Simulation summary

urea phase IV (CH4N2O), pressurized to 1 GPa | LDA (remark: doubtful) | CBM effective mass 2.61 m_e
In2S3 (indium sulphide) [R-3c, rhombohedral], under +5.4% shear between [11-20] and [1-100] | GLLB-SC | CBM effective mass 0.12 m_e
LaY3Ge2Mo2O16 [C2, monoclinic], (010) plane strained biaxially by +3% | r²SCAN (remark: doubtful) | CBM effective mass 2.89 m_e
C18H10I2N2 [P21/c] | SCAN | CBM effective mass 3.06 m_e
C11H20P2O3 [P1, triclinic] | r2SCAN+D3(BJ) (remark: doubtful: the cell isn't fully relaxed) | CBM effective mass 5.10 m_e
C30H36Br2N2O4 [P-1, triclinic], pressurized to 1 GPa | vdW-DF2 | CBM effective mass 3.15 m_e
SiCl2F3I [Cmce, orthorhombic], pressurized to 2 GPa | r2SCAN+D4+SOC | CBM effective mass 1.53 m_e
SnHf2S3Se3 [P3m1, trigonal] | r2SCAN+rVV10 | CBM effective mass 0.48 m_e
rh-indium sesquioxide | PBEsol | CBM effective mass 0.15 m_e [lab value: In2O3 (Ia-3): electron mass 0.3 m_e (crystalline)]
CuAg2PO4 [P1, triclinic], +0.8% axial strain in the [001] direction | PBEsol | CBM effective mass 1.06 m_e
orthorhombic AgCNS | r²SCAN | CBM effective mass 0.82 m_e
SbS2 [C2/m] | r2SCAN+D3(BJ) (remark: doubtful) | CBM effective mass 0.68 m_e